Calculated properties

reaction Mo(CH2CHCH2)Cp(CO)2* → Mo(CH2CCH2)Cp(CO)2* + H* on Mo(321) | rev-vdW-DF2 (remark: the barrier may be too low, as DFT didn't follow the whole path; the barrier may be far too high, as the path may not begin at the reactant's lowest pose) | transition-state C–H bond length for the bond being broken: 1.69 Å | magnitude of the imaginary vibrational wavenumber at the saddle point, slab kept rigid: 694 cm-1 | net Bader charge of the adsorbate at the transition state: -2.60 e | zero-point energy contribution to the forward activation barrier: 0.02 eV
the reaction Rh(CH2CHCH2)(CO)2* + O* → Rh(CH2CHCH)(CO)2* + OH* on Rh(111) | rev-vdW-DF2 | transition-state C–H bond length for the bond being broken: 1.39 Å | H-O bond length in the transition state (forming bond): 1.24 Å | magnitude of the imaginary vibrational wavenumber at the saddle point, slab kept rigid: 1439 cm-1 | net Bader charge of the adsorbate at the transition state: -0.97 e | zero-point energy contribution to the forward activation barrier: -0.21 eV
loss of one H atom from adsorbed CH4 to the Cu(111) surface, leaving CH3* and H* | rev-vdW-DF2 | transition-state C–H bond length for the bond being broken: 1.74 Å | magnitude of the imaginary vibrational wavenumber at the saddle point, slab kept rigid: 883 cm-1 | net Bader charge of the adsorbate at the transition state: -0.20 e | zero-point energy contribution to the forward activation barrier: -0.15 eV
loss of one H atom from adsorbed CH3NC(CH3)NC to the Ru(10-15) surface, leaving CH2NC(CH3)NC* and H* | rev-vdW-DF2 | transition-state C–H bond length for the bond being broken: 1.48 Å | magnitude of the imaginary vibrational wavenumber at the saddle point, slab kept rigid: 904 cm-1 | net Bader charge of the adsorbate at the transition state: -0.95 e | zero-point energy contribution to the forward activation barrier: -0.18 eV
the reaction CH3CCH2* → CH3CCH* + H* on Co/Si-terminated CoSi(100) | rev-vdW-DF2 | transition-state C–H bond length for the bond being broken: 1.61 Å | magnitude of the imaginary vibrational wavenumber at the saddle point, slab kept rigid: 878 cm-1 | net Bader charge of the adsorbate at the transition state: -1.04 e | zero-point energy contribution to the forward activation barrier: -0.15 eV
dissociation of adsorbed C2H6 into adsorbed C2H5 and H on the Al/Sc-terminated Al3Sc(111) surface | rev-vdW-DF2 | transition-state C–H bond length for the bond being broken: 1.62 Å | magnitude of the imaginary vibrational wavenumber at the saddle point, slab kept rigid: 1062 cm-1 | net Bader charge of the adsorbate at the transition state: -0.85 e | zero-point energy contribution to the forward activation barrier: -0.20 eV
reaction Ir(acac)3* → Ir(CH3C(O)CC(CH3)O)(acac)2* + H* on Ir(111) precovered with 5.0 O per nm², 1.61 nm² cell, acac: acetylacetonate | rev-vdW-DF2 | transition-state C–H bond length for the bond being broken: 1.54 Å | magnitude of the imaginary vibrational wavenumber at the saddle point, slab kept rigid: 821 cm-1 | net Bader charge of the adsorbate at the transition state: -0.33 e | zero-point energy contribution to the forward activation barrier: -0.18 eV
loss of one H atom from adsorbed CH4 to the Pt(111) surface, leaving CH3* and H* | rev-vdW-DF2 | transition-state C–H bond length for the bond being broken: 1.48 Å | magnitude of the imaginary vibrational wavenumber at the saddle point, slab kept rigid: 926 cm-1 | net Bader charge of the adsorbate at the transition state: 0.16 e | zero-point energy contribution to the forward activation barrier: -0.11 eV
C2H2(ads) → CHC(ads) + H(ads) on Si-terminated C54-phase TiSi2(111) | rev-vdW-DF2 | transition-state C–H bond length for the bond being broken: 1.65 Å | magnitude of the imaginary vibrational wavenumber at the saddle point, slab kept rigid: 918 cm-1 | net Bader charge of the adsorbate at the transition state: -2.19 e | zero-point energy contribution to the forward activation barrier: -0.15 eV
dissociation step cyclo[CH2CHCHCHCHCH]_ads → C6H6_ads + H_ads on the Co(0001) slab | rev-vdW-DF2 | transition-state C–H bond length for the bond being broken: 1.39 Å | magnitude of the imaginary vibrational wavenumber at the saddle point, slab kept rigid: 833 cm-1 | net Bader charge of the adsorbate at the transition state: -0.56 e | zero-point energy contribution to the forward activation barrier: -0.15 eV
the reaction CH3CCH3* → CH3CCH2* + H* on Si-terminated NiSi2(111) | rev-vdW-DF2 | transition-state C–H bond length for the bond being broken: 1.50 Å | magnitude of the imaginary vibrational wavenumber at the saddle point, slab kept rigid: 1008 cm-1 | net Bader charge of the adsorbate at the transition state: -0.90 e | zero-point energy contribution to the forward activation barrier: -0.17 eV
surface reaction CHCHCHCHCH(a) → CHCHCHCCH(a) + H(a) on the Si termination of hexagonal MoSi2(10-11) | rev-vdW-DF2 | transition-state C–H bond length for the bond being broken: 1.63 Å | magnitude of the imaginary vibrational wavenumber at the saddle point, slab kept rigid: 932 cm-1 | net Bader charge of the adsorbate at the transition state: -2.94 e | zero-point energy contribution to the forward activation barrier: -0.21 eV
reaction CH3C(CH2)CH2* → tmm* + H* on Al-terminated θ-CuAl2(001), tmm: trimethylenemethane | rev-vdW-DF2 | transition-state C–H bond length for the bond being broken: 1.80 Å | magnitude of the imaginary vibrational wavenumber at the saddle point, slab kept rigid: 382 cm-1 | net Bader charge of the adsorbate at the transition state: -1.67 e | zero-point energy contribution to the forward activation barrier: -0.14 eV
loss of one H atom from adsorbed CH3NC(CH3)NC to the Ni(111) surface, leaving CH2NC(CH3)NC* and H* | rev-vdW-DF2 | transition-state C–H bond length for the bond being broken: 1.54 Å | magnitude of the imaginary vibrational wavenumber at the saddle point, slab kept rigid: 986 cm-1 | net Bader charge of the adsorbate at the transition state: -0.64 e | zero-point energy contribution to the forward activation barrier: -0.19 eV
CH2CCH* → CHCCH* + H* on the Al-terminated RuAl(100) surface | rev-vdW-DF2 | transition-state C–H bond length for the bond being broken: 1.59 Å | magnitude of the imaginary vibrational wavenumber at the saddle point, slab kept rigid: 1264 cm-1 | net Bader charge of the adsorbate at the transition state: -2.66 e | zero-point energy contribution to the forward activation barrier: -0.18 eV
the reaction CH3CH* → CH3C* + H* on N-terminated ε-TaN(10-11) | rev-vdW-DF2 | transition-state C–H bond length for the bond being broken: 1.62 Å | magnitude of the imaginary vibrational wavenumber at the saddle point, slab kept rigid: 767 cm-1 | net Bader charge of the adsorbate at the transition state: -1.14 e | zero-point energy contribution to the forward activation barrier: -0.12 eV
dissociation of adsorbed CH3N(CH2)CH2 into adsorbed CH3N(CH)CH2 and H on the Al/Rh-terminated RhAl(110) surface | rev-vdW-DF2 | transition-state C–H bond length for the bond being broken: 1.76 Å | magnitude of the imaginary vibrational wavenumber at the saddle point, slab kept rigid: 755 cm-1 | net Bader charge of the adsorbate at the transition state: -1.15 e | zero-point energy contribution to the forward activation barrier: -0.16 eV
reaction CpH* → (Cp)* + H* on Si-terminated MnP-type RhSi(011) (axes b < a < c) | rev-vdW-DF2 | transition-state C–H bond length for the bond being broken: 1.64 Å | magnitude of the imaginary vibrational wavenumber at the saddle point, slab kept rigid: 785 cm-1 | net Bader charge of the adsorbate at the transition state: -0.91 e | zero-point energy contribution to the forward activation barrier: -0.20 eV
the reaction CH3CH2CH2* → CH3CHCH2* + H* on Si-terminated Mo3Si(110) | rev-vdW-DF2 | transition-state C–H bond length for the bond being broken: 1.71 Å | magnitude of the imaginary vibrational wavenumber at the saddle point, slab kept rigid: 884 cm-1 | net Bader charge of the adsorbate at the transition state: -0.91 e | zero-point energy contribution to the forward activation barrier: -0.17 eV
reaction cyclo[CH2CHCHCHCHCH]* → C6H6* + H* on Si-terminated Mo5Si3(110) | rev-vdW-DF2 | transition-state C–H bond length for the bond being broken: 1.39 Å | magnitude of the imaginary vibrational wavenumber at the saddle point, slab kept rigid: 509 cm-1 | net Bader charge of the adsorbate at the transition state: -1.44 e | zero-point energy contribution to the forward activation barrier: -0.12 eV
CH3C* → CH2C* + H* on the Si-terminated tetragonal WSi2(112) surface | rev-vdW-DF2 | transition-state C–H bond length for the bond being broken: 1.65 Å | magnitude of the imaginary vibrational wavenumber at the saddle point, slab kept rigid: 1146 cm-1 | net Bader charge of the adsorbate at the transition state: -1.78 e | zero-point energy contribution to the forward activation barrier: -0.18 eV
dissociation of adsorbed CH3OH into adsorbed CH2OH and H on the N/Ti-terminated TiN(100) surface | rev-vdW-DF2 | transition-state C–H bond length for the bond being broken: 1.53 Å | magnitude of the imaginary vibrational wavenumber at the saddle point, slab kept rigid: 778 cm-1 | net Bader charge of the adsorbate at the transition state: -0.16 e | zero-point energy contribution to the forward activation barrier: -0.15 eV
the reaction Me-amd* → CH3NC(CH3)NCH2* + H* on Ru/Si-terminated CsCl-type RuSi(110), Me-amd: N,N'-dimethylacetamidinate | rev-vdW-DF2 | transition-state C–H bond length for the bond being broken: 1.58 Å | magnitude of the imaginary vibrational wavenumber at the saddle point, slab kept rigid: 844 cm-1 | net Bader charge of the adsorbate at the transition state: -0.80 e | zero-point energy contribution to the forward activation barrier: -0.16 eV
dissociation of adsorbed CH2OH into adsorbed CHOH and H on the Ni/Si-terminated NiSi(111) surface | rev-vdW-DF2 (remark: the barrier may be too low, as DFT didn't follow the whole path) | transition-state C–H bond length for the bond being broken: 1.84 Å | magnitude of the imaginary vibrational wavenumber at the saddle point, slab kept rigid: 633 cm-1 | net Bader charge of the adsorbate at the transition state: -0.76 e | zero-point energy contribution to the forward activation barrier: -0.15 eV